First-principles data

Compound, System, Method, Remark, Result
"hydrogen interstitial defect in a-Sn-Zn-O, Sn/Zn = 1/1", "realization no. 2 of the 155-atom cell, electron chemical potential at the CBM, atomic reference ½H2", DD-PBE0, a learned potential made the glass; not checked against measurements; corrected for the glass's own relaxation, "formation energy at the most stable site (charge -1, counting only the hydride at -1) 0.21 eV"
CH3CHOH adsorbed on Mo(110) precovered with 10.7 CO per nm², 1.12 nm² cell, rev-vdW-DF2, "includes a transfer of charge that depends on the cell, and is probably overstated", net Bader charge on the adsorbate 0.84 e; work function change on adsorption -1.69 eV; highest harmonic wavenumber of the adsorbate 3080 cm-1
transition state of the gas-phase protolysis WH(NH2)Cp2 + NH3 → W(NH2)2Cp2 + H2, via the spin-singlet route, ωB97X-D3(BJ), -, H-H distance (forming bond) 1.01 Å; H-H Mayer bond order (forming bond) 0.45
diamond-cubic Ge, "single vacancy neighboring P at a substitutional site, global-minimum configuration found for each charge state", DD-r²SCAN, -, "relaxation volume (charge 0) -19.6 Å³; slope of the formation energy with tensile biaxial strain in the (001) plane (charge 0, minimum over orientations) 86 meV/%; slope of the formation energy with tensile biaxial strain in the (001) plane (charge 0, maximum over orientations) 180 meV/%; slope of the formation energy with tensile strain under uniaxial stress along [110] (charge 0, minimum over orientations) 0 meV/%; slope of the formation energy with tensile strain under uniaxial stress along [110] (charge 0, maximum over orientations) 177 meV/%"
amorphous In-Ga-Zn-O (In:Ga:Zn = 1:2:1), "O atom (neighbours Ga at 1.82 Å (which has 4 O), Ga at 1.87 Å (4 O), In at 2.24 Å (6 O); 2.72 Å from the defect) at an O vacancy holding one H (charge +1; as H on metal; the missing O was bonded to 2 Ga and 1 Zn; nearest metals Ga at 1.6 Å, Zn at 2.6 Å, Ga at 2.7 Å, Ga at 2.9 Å and Ga at 3.1 Å)", r2SCAN, "not checked against measurements; a learned potential made the glass; without the cell's charged background, about 0.2 eV higher per unit of positive charge; with the core hole its sign may differ", initial-state O 1s binding-energy shift (relative to its element's mean in the defect-free film) 0.49 eV; initial-state O 1s binding-energy shift (relative to the same atom without the defect) 0.51 eV
substitutional Ir at the Si site 0.7 Å below the Si/Ti-terminated TiSi(210) surface, a > c > b, RPBE on rescaled rev-vdW-DF2 geometries, the same calculation in rev-vdW-DF2 missed its lab check on pure metals, "substitution energy (Ir taken from solid Ir, Si returned to solid Si) 0.33 eV; segregation energy (from the like site 5.0 Å deep, negative if this site is favored) -0.30 eV"
bilayer of boron phosphide on MoSSe (Se-Mo-S from the bottom) in AbA Cb stacking, "stacking sequence read from the bottom up, capital letters denote anions, lattice-matched by strain", HSE06-D3(BJ) on r²SCAN+rVV10 geometries, not checked against measurements, electrostatic potential step (vacuum above minus below) -550.4 mV
Al(CH3)Cl2 adsorbed on Al/Ru-terminated RuAl(110), -, rev-vdW-DF2, this method missed its lab check on binding energies, harmonic free energy of adsorption at 10 Pa (200 °C) -0.81 eV; harmonic free energy of adsorption at 10 Pa (300 °C) -0.55 eV; harmonic free energy of adsorption at 10 Pa (400 °C) -0.29 eV